Computed values

At the GGA-PBEsol level, the band of the Si-O stretch of O bonded to Mo and Si (mixed with the Mo-O stretch of O bonded to Mo and Si; one mode per cell) at the reacting site before the step O-H* + O-MoO2Cl* → (O)2MoO2* + HCl (earlier: MoO2Cl2 binds at O-H and loses Cl as HCl) on Si(100)-2×1 saturated with one OH and one H per dimer (OH groups aligned on one side of the row) (cell covering 1.2 square nanometres) (remark: not checked against measurements; another conformer than in r2SCAN+rVV10) shows an infrared intensity (per cell, field normal to the surface) of 3.0 km/mol.

According to ωB97X-D3(BJ), an intermediate in the gas-phase ligand-exchange reaction BBr3 + BCl3 → BBr2Cl + BBrCl2 (S = 0, new bonds formed and old bonds not yet broken) has an entropy at 298 K and 1 bar relative to the separated reactants of -154.7 J/(mol K) and a total Hirshfeld charge on the first reactant's atoms of 0.00 e.

According to ωB97M-V/SMD//B3LYP-D4 with no outer waters, the aqueous conversion of [Ti(C5H7O2)2(H2O)2]²⁺ (octahedral, singlet, ligand bound by 4 carbonyl O) to [Ti(C5H7O2)(C5H8O2)(OH)(H2O)]²⁺ (octahedral, singlet, ligand bound by 4 carbonyl O, protonated at C) (balanced by liquid water; ligand, in any protonation state: acetylacetonate) (remark: not checked against measurements) has a standard Gibbs energy change at 25 °C of -6.5 kJ/mol.

At the PBEsol (partly with r2SCAN force constants) + T-matrix and Boltzmann transport level, a substitutional Zr impurity at the In site in wurtzite InN (P63mc, hexagonal) (charge +1, defect conc. 1E20 cm-3, w/o free-carrier scattering) (remark: the same calculation in r2SCAN missed its lab check on dopants that give free carriers; the defect's scattering is probably a little low; the host's gap nearly or wholly closes in this functional) shows a mean phonon-defect scattering rate from the force-constant change alone (0.5 THz) of 0.0065 ns⁻¹, a mean phonon-defect scattering rate from the force-constant change alone (1 THz) of 0.10 ns⁻¹, a mean phonon-defect scattering rate from the force-constant change alone (1.5 THz) of 0.49 ns⁻¹, a mean phonon-defect scattering rate from the force-constant change alone (2 THz) of 1.5 ns⁻¹, a mean phonon-defect scattering rate from the force-constant change alone (3 THz) of 8.0 ns⁻¹ and a mean phonon-defect scattering rate from the force-constant change alone (4 THz) of 21 ns⁻¹.

At the harmonic transition-state theory on rev-vdW-DF2 level, the reaction Rh(acac)(cod)* → Rh(acac)* + cod* on Rh(211) precovered with 7.9 NH per nm² (1.78 nm² cell, acac: acetylacetonate, cod: 1,5-cyclooctadiene) (remark: this method missed its lab check on clean surfaces' barriers; the surface itself rearranges; the path may rise further; only an estimate, as no saddle converged; may be too fast, as any rise to the separated fragments isn't counted) shows a log10 of the forward rate constant in s⁻¹ (200 °C) of -5.6, a log10 of the forward rate constant in s⁻¹ (300 °C) of -2.5, a log10 of the forward rate constant in s⁻¹ (400 °C) of -0.3 and a log10 of the reaction probability per collision from the gas (300 °C, if the layer doesn't block it) of -9.5.

According to DD-PBE0 on HSE06 geometries, interstitial Zn in zinc-blende SiGe (F-43m) (an ordered alloy, charge +1, spin 1/2, about Td symmetry, nucleus: Si with 4 Ge at 2.41 to 2.47 Å and 1 Zn at 2.50 Å, 2.5 Å from the atom with the most spin, mean of 4 alike) has a net spin on the atom (in its Voronoi cell) of 0.024 electrons.

According to LAK on r2SCAN geometries, an In atom (bonded to 6 O; 3.64 Å from the defect) at an O vacancy holding two H (charge +2; as one H on metal and a hydroxyl; the missing O was bonded to 2 In and 2 Zn; nearest metals Zn at 1.9 Å, In at 2.1 Å, Zn at 2.6 Å, In at 3.0 Å and In at 3.6 Å) in indium zinc oxide (amorphous, 1 In per 1 Zn) (remark: such values missed their lab check, which had only other elements; a learned potential made the glass) has a quadrupole coupling C_Q of ¹¹⁵In of 65 MHz.

At the HSE06 level, a substitutional B impurity at the P site in Ga3AlP4 (P-43m, cubic) (ordered alloy) shows a zero phonon line (electron capture at charge -1) of 1.49 eV, a relaxation energy (electron capture at charge -1) of 0.26 eV, a mean phonon energy (electron capture at charge -1) of 49 meV, a lower bound on the Huang Rhys factor (electron capture at charge -1) of 5.4, a classical barrier to nonradiative capture (electron capture at charge -1) of 1.43 eV and an emission peak if radiative (electron capture at charge -1) of 1.23 eV.

According to HSE06, interstitial Ni in CuAu-ordered GaAlAs2 (P-4m2) (an ordered alloy) (remark: a lower state may be missing; less sure for a partly filled d or f shell; this method missed its lab check) has a transition level above valence band (+1/0) of 0.69 eV and a transition level below conduction band (+1/0) of 1.16 eV.

At the HSE06 level, Mg on Si's site next to S on O's site in alpha-quartz SiO2 (P3221) (charge -1, spin 1/2, about C1 symmetry, nucleus: O with 2 Si at 1.61 to 1.62 Å, 3.17 Å from the atom with the most spin) shows an isotropic ¹⁷O hyperfine coupling a of -11.0 MHz, an axial ¹⁷O hyperfine coupling b (A∥ = a + 2b) of -2.58 MHz, a quadrupole coupling eQVzz/h of ¹⁷O of -5.52 MHz, a field-gradient asymmetry η of 0.22, a net spin on the atom (in its Voronoi cell) of 0.022 electrons and a net s spin on the atom (in its PAW sphere) of 0.001 electrons.

At the r2SCAN with semicore states level, an O atom (bonded to 4 Ga at 1.97 to 2.11 Å) in amorphous In-Ga-Zn oxide (In:Ga:Zn = 1:4:1) (defect-free, quenched sample 7) (remark: such values missed their lab check; a learned potential made the glass) shows a quadrupole coupling C_Q of ¹⁷O of 1.54 MHz.

At the ωB97M-V//r2SCAN+rVV10 level, the reaction SiH3* + H* → SiH2* + H2(g) (elimination from an adsorbed fragment; the group's H leaves with the other site's H) at an atom of a step's edge and a top atom bonded to it (C-SiH3 and Si-H) on otherwise H-terminated 4H-SiC(0001) with bilayer steps (cell cross-section 2.62 nm² parallel to the surface) (remark: not checked against measurements) shows a reaction energy (to the separated products) of 2.02 eV, a reaction energy (to the adsorbed products, before desorption) of 1.97 eV and a desorption energy of the gaseous product of 0.05 eV.

At the rev-vdW-DF2 level, the SiHCl–TiSi2(131) adsorption system (Strukturbericht C54 substrate, Si/Ti termination, Miller indices in the a < b < c setting) (remark: this method missed its lab check) shows a formation energy (against SiH4(g), HCl(g) and H2(g)) of -2.40 eV.

At the HISS level, O interstitial near the amorphous HfO2/amorphous InGaZnO4 interface (depth 0.8 Å in a-HfO2 from interface 2, q = 0: 1 Hf, 1 In and 1 O neighbours, q = -2: 3 Hf and 1 In neighbours) (remark: one site in one model; a metastable level in HSE06; the same calculation in HSE06 missed its lab check) shows a transition level above valence band of amorphous InGaZnO4 (0/-1) of 3.04 eV.

According to DD-r2SCAN, a substitutional Bi impurity at the Y site in cubic Y2O3 (Ia-3, cubic) (most favourable atomic arrangement for each defect charge) (remark: not checked against measurements) has a relaxation volume (charge -2, Fermi level at the valence band top) of 16.4 Å³, a relaxation volume (charge -2, Fermi level at the conduction band bottom) of 7.0 Å³, a slope of the formation energy with tensile biaxial strain in the (001) plane (charge -2, Fermi level at the valence band top, minimum over orientations) of -168 meV/%, a slope of the formation energy with tensile biaxial strain in the (001) plane (charge -2, Fermi level at the valence band top, maximum over orientations) of -154 meV/%, a slope of the formation energy with tensile strain under uniaxial stress along [110] (charge -2, Fermi level at the valence band top, minimum over orientations) of -81 meV/% and a slope of the formation energy with tensile strain under uniaxial stress along [110] (charge -2, Fermi level at the valence band top, maximum over orientations) of -46 meV/%.

According to G₀W₀@r2SCAN + r2SCAN relaxation energies, interstitial Si in luzonite Ga3AlAs4 (P-43m) (an ordered alloy) (remark: a charge may not be stable; a lower state may be missing; the guest may have taken a host atom's site; an unsure finite-size correction; not converged with the cell's size; not checked against measurements) has a transition level above valence band (+4/+2) of 0.07 eV.